Q: What does LDA give for NiCu2Al(100) surface (I-4m2, tetragonal) (d_slab = 3.6 Å)?
A: The surface energy is 2.42 J/m2.

Q: What does PET-OMat-S (machine-learned potential) give for the (110) surface of Nb2WCrC2 (P4mm) (6.7 Å film)?
A: The surface energy is 1.97 J/m2.

Task: estimate the HISS+SOC result for ScIrO4(001) surface (P21/c, monoclinic) (d_slab = 10.6 Å) (remark: doubtful: it includes the strain energy of another functional's geometry).
Answer: surface energy 1.38 J/m2

Task: estimate the HSE06 result for BeCd3Te4(100) surface (I-42m, tetragonal) (d_slab = 6.3 Å).
Answer: surface energy 0.69 J/m2

Q: What does PBEsol give for the (010) surface of La5CoAu2 (Pbam) (6.2 Å film)?
A: The surface energy is 0.98 J/m2.

Q: What does HSE06 give for the (100) surface of LaScRhSi2 (I-4m2) (6.2 Å film) (remark: doubtful: it includes the strain energy of another functional's geometry)?
A: The surface energy is 1.68 J/m2.

Task: estimate the r2SCAN result for Cu2CdSiSSe3(010) surface (Cm, monoclinic) (d_slab = 8.0 Å).
Answer: surface energy 0.53 J/m2

Task: estimate the LDA result for the (010) surface of Zr2Ti3Ge4 (P21/c) (10.3 Å film) (remark: doubtful: it includes the strain energy of another functional's geometry).
Answer: surface energy 2.41 J/m2